crystal; symmetry; case; method; remark; result
rhombohedral CdHg4S8Zn3; R3m; -; PET-OMat-S (machine-learned potential); -; "lowest zone-centre optic mode frequency (negative when imaginary) 17.84 cm⁻¹; directionally averaged lattice thermal conductivity κ_L at 300 K 1.277 W/(m K); in-plane (⊥ c) lattice thermal conductivity at 300 K 1.365 W/(m K); c-axis lattice thermal conductivity at 300 K 1.100 W/(m K); isotropic average of the lattice thermal conductivity tensor at 300 K in the absence of isotopic disorder 1.287 W/(m K)"
rhombohedral O6S2Sr; R3; -; PBEsol; doubtful; harmonic average of the effective mass of holes over crystal directions 2.308 m0
monoclinic S6TiZr; Pm; shear strain of +3.6% between the [010] and [001] directions; optB86b-vdW; -; "strain energy 1.632 meV/atom; shear stress 0.730 GPa"
RbAuClF2; C2/m; -; r2SCAN; -; mean atomic volume 24.1 Å3/atom
monoclinic AgAuTa10; C2/m; -; PBEsol; -; "aggregate compressional wave velocity V_P 4.177 km/s; speed of sound (shear waves, polycrystal) 1.953 km/s; θ_D from the mean sound velocity 252.4 K"
tetragonal AgAlHg2S4; I-42m; -; PBEsol; -; formation enthalpy -0.48 eV per atom
tetragonal CoGa2; P4/mmm; -; r2SCAN; -; "near-Fermi-level density of states (DOS, window half-width ≈ 0.4 eV) 0.486 states/eV per atom; orientationally averaged unscreened plasma frequency 5.904 eV; intraband plasma frequency ω_p (E ∥ ab) 6.392 eV; intraband plasma frequency ω_p (E ∥ c) 4.780 eV; orientation-averaged ρλ product 9.465 10⁻¹⁶ Ω m²; ρ_0λ within the basal plane 7.837 10⁻¹⁶ Ω m²"
tetragonal Mo2PtTi; P42/mmc; -; r2SCAN; -; mean atomic volume 15.6 Å3/atom